Simulation summary

Task: estimate the DFT (LDA) result for YLa<sub>3</sub>As<sub>4</sub> (Pm-3m).
Answer: energy relative to the composition-weighted average of YAs and LaAs in their Fm-3m forms 37.24 meV per atom